Simulation summary

- scandium gallium oxide ScGaO3 (space group Pm-3m): MACE-MPA-0+D3(BJ) (machine-learned potential) heat of formation -2.3 eV atom⁻¹
- CuPtSb (space group F-43m): SevenNet-l3i5 (machine-learned potential) heat of formation -0.3 eV atom⁻¹
- FePt2Ni9 (space group P4/mmm): PET-OMat-S (machine-learned potential) heat of formation -0.1 eV atom⁻¹
- strontium scandium tantalum oxide Sr2ScTaO6 (space group P4/mmm): WC (remark: doubtful: it includes the strain energy of another functional's geometry) heat of formation -3.5 eV atom⁻¹
- strontium yttrium indium telluride Sr2YInTe5 (space group Cmc2_1): PET-OMAD-S (machine-learned potential) heat of formation -1.2 eV atom⁻¹
- Zn2AsBr (space group P3m1): GGA-PBE heat of formation -0.4 eV atom⁻¹
- In5Sb2As3 (space group C2): GGA-PBEsol heat of formation -0.1 eV atom⁻¹
- hafnium titanium nitride Hf2Ti3N5 (space group I4/mmm): GGA-PBEsol heat of formation -1.9 eV atom⁻¹
- SnGeSeTe (space group Pmn2_1): rev-vdW-DF2 heat of formation -0.2 eV atom⁻¹
- Ti4Nb2CN (space group P-3m1): PET-OMat-S (machine-learned potential) heat of formation -0.7 eV atom⁻¹
- CaMg2Bi2 intermetallic (space group P-3m1): r²SCAN heat of formation -0.7 eV atom⁻¹
- CuAlSiSe4 (space group Ama2): GGA-PBE heat of formation -0.4 eV atom⁻¹
- titanium tantalum niobium nitride TiTaNbN3 (space group C2/m): GGA-PBEsol (remark: doubtful: it includes the strain energy of another functional's geometry) heat of formation -1.4 eV atom⁻¹
- tin germanide Sn7Ge (space group Cm): LAK (remark: doubtful: it includes the strain energy of another functional's geometry) heat of formation 0.1 eV atom⁻¹
- palladium tin antimonide Pd3Sn2Sb2 (space group Cm): AM05 (remark: doubtful: it includes the strain energy of another functional's geometry) heat of formation -0.5 eV atom⁻¹
- Ag2LiScCl6 (space group Fm-3m): PET-OMat-S (machine-learned potential) heat of formation -1.3 eV atom⁻¹
- TiSi3O8 (space group R3m): revPBE heat of formation -2.7 eV atom⁻¹
- cadmium aluminum oxide CdAl2O4 (space group Pnma): r2SCAN+rVV10 (remark: doubtful: it includes the strain energy of another functional's geometry) heat of formation -2.7 eV atom⁻¹ [expt.: CdAl2O4 (phase not stated): formation enthalpy -458.8 kcal/mol, or -2.842 eV/atom (298 K)]
- PbGeCO (space group P3m1): MACE-MPA-0 (machine-learned potential) (remark: doubtful: it includes the strain energy of another functional's geometry) heat of formation -0.1 eV atom⁻¹
- SnGePb6 (space group P-42m): GGA-PBE heat of formation 0.2 eV atom⁻¹
- Mg2PBr (space group R3m): PBE+D3(BJ) heat of formation -0.8 eV atom⁻¹
- Ga5AlN6 (space group P3m1): GGA-PBE (remark: doubtful: it includes the strain energy of another functional's geometry) heat of formation -0.5 eV atom⁻¹
- Mn3FeNi4 (space group P4/mmm): GGA-PBEsol heat of formation 0.1 eV atom⁻¹
- CaMn4BiO7 (space group C2): PBE+U heat of formation -2.0 eV atom⁻¹